First-principles data

Compound  Symmetry  System  Method  Remark  Work function Φ [eV]
Ag4ZnIn2  C2/m  (100) surface, 11.9 Å film  HSE12s  -  3.88
Sn3La4Sr2O2  No. 139  (101) face, 4.8 Å film  PBEsol  -  2.31
ZnRh5W4  No. 123  (110) face, 3.9 Å film  HISS  doubtful  4.60
Pd2Nb  No. 139  (100) face, 10.0 Å film  r²SCAN  -  4.33